Computed values

We ran RPBE on an atomically thin sheet of BiSbTe₃ (remark: doubtful) and found that its electron affinity (EA) is 4.37 eV.

We ran hybrid DFT (HSE06) on an atomically thin sheet of WSeTe (remark: doubtful) and found that its electron affinity (EA) is 3.85 eV.

We ran DFT (PBE) on an atomically thin sheet of HfSe₂ (hafnium(IV) selenide) (isotropic in-plane strain of +1%) and found that its electron affinity (EA) is 5.56 eV.

When an atomically thin sheet of Bi₂Te₂Se is calculated with r2SCAN+D3(BJ), the electron affinity (EA) is 4.44 eV.

We ran DFT (PBEsol) on a sheet of WMoO6 (+2.4% uniaxial strain along a shortest lattice vector, other dimensions held) (remark: doubtful) and found that its electron affinity (EA) is 7.01 eV.

We ran DFT (PBE) on an atomically thin sheet of GaInSe₂ (remark: doubtful) and found that its electron affinity (EA) is 4.57 eV.

We ran HSE06@PBE on an atomically thin sheet of MoWO₄ and found that its electron affinity (EA) is 4.90 eV.

When an atomically thin sheet of In₆TeS₅ (+1.5% uniaxial strain along the shortest lattice vector) is calculated with HSE06@PBE (remark: doubtful), the electron affinity (EA) is 4.15 eV.

When a sheet of GeBiSbTe4 (-2% uniaxial strain in its plane, at right angles to a shortest lattice vector) is calculated with DFT (PBEsol) (remark: doubtful), the electron affinity (EA) is 4.86 eV.

We ran DFT (LDA) on an atomically thin sheet of ZrHfSeS₃O₂ (isotropic in-plane strain of -2%) (remark: doubtful) and found that its electron affinity (EA) is 4.48 eV.

We ran MS2 on a sheet of ZrSeTe (+1% biaxial strain in its plane) and found that its electron affinity (EA) is 4.90 eV.

We ran DFT (PBE) on an atomically thin sheet of SnPtS₄ and found that its electron affinity (EA) is 4.86 eV.

We ran DFT (LDA) on an atomically thin sheet of Bi₄S₃Te₃ (+3% in-plane uniaxial strain perpendicular to the shortest lattice vector) (remark: doubtful) and found that its electron affinity (EA) is 4.72 eV.

When a sheet of Sn2VS4Se2 is calculated with DFT (r2SCAN) (remark: doubtful), the electron affinity (EA) is 6.02 eV.

When a sheet of MoSSe (+1.6% uniaxial strain in its plane, at right angles to a shortest lattice vector) is calculated with DFT (PBE) (remark: doubtful), the electron affinity (EA) is 4.57 eV.

When an atomically thin sheet of Pt₂SSe₃ is calculated with DFT (r2SCAN) (remark: doubtful), the electron affinity (EA) is 4.71 eV.

We ran LAK on an atomically thin sheet of Sb₂Te₃ (diantimony tritelluride) and found that its electron affinity (EA) is 4.29 eV.

We ran rSCAN on a sheet of AsSbSeTe2 (remark: doubtful) and found that its electron affinity (EA) is 4.19 eV.

When a sheet of WO2 is calculated with DFT (LDA), the electron affinity (EA) is 5.26 eV.

We ran hybrid DFT (HSE06) on an atomically thin sheet of Bi₂Se₃ (dibismuth triselenide) and found that its electron affinity (EA) is 4.88 eV.

We ran DFT (PBE) on an atomically thin sheet of GeSe (germanium(II) selenide) (remark: doubtful) and found that its electron affinity (EA) is 3.31 eV.

When an atomically thin sheet of GaSe (gallium monoselenide) (uniaxially strained in-plane by +3%, normal to a shortest lattice vector, remaining dimensions unchanged) is calculated with PBE+SOC, the electron affinity (EA) is 4.28 eV.

We ran HSE03 on an atomically thin sheet of CoCl₂ (cobaltous chloride) (-0.75% uniaxial strain along the shortest lattice vector) and found that its electron affinity (EA) is 4.05 eV.

We ran AM05 on an atomically thin sheet of SnGeSSe (remark: doubtful) and found that its electron affinity (EA) is 3.67 eV.

When a sheet of InSe (+4% uniaxial strain along a shortest lattice vector, other dimensions held) is calculated with DFT (PBEsol), the electron affinity (EA) is 3.96 eV.

We ran DFT (PBEsol) on a sheet of MoSTe (+1.5% biaxial strain in its plane) (remark: doubtful) and found that its electron affinity (EA) is 3.55 eV.

We ran DFT (PBE) on a sheet of GeI2 (on the lattice of SnI2) and found that its electron affinity (EA) is 4.50 eV.

When an atomically thin sheet of Sn₃S₄Se₂ is calculated with HSE06@PBE (remark: doubtful), the electron affinity (EA) is 4.82 eV.

When an atomically thin sheet of SnHfSSe₃ (isotropic in-plane strain of +3%) is calculated with DFT (PBE) (remark: doubtful), the electron affinity (EA) is 5.68 eV.

We ran DFT (LDA) on an atomically thin sheet of Pb₄SSeTe₂ (remark: doubtful) and found that its electron affinity (EA) is 4.39 eV.

We ran HSE06@PBE on an atomically thin sheet of HfS₂ (hafnium(IV) sulfide) and found that its electron affinity (EA) is 4.71 eV.

We ran DFT (PBE) on an atomically thin sheet of Bi₆SSe₂Te₆ (remark: doubtful) and found that its electron affinity (EA) is 4.36 eV.